First-principles data

Y2Sc2Si2N [I4/mmm]; r²SCAN; V_zz(Si): -0.64 ×10²¹ V/m²; η of the EFG at Si: 0.00; V_zz(N): 2.72 ×10²¹ V/m²; η of the EFG at N: 0.00; absolute value of the nuclear quadrupole coupling constant of nitrogen: 1.35 MHz; highest pure quadrupole resonance frequency of nitrogen: 1.01 MHz
CsCoPdF6 [Imma]; r2SCAN+U; magnetization M: 0.00 Bohr magnetons per atom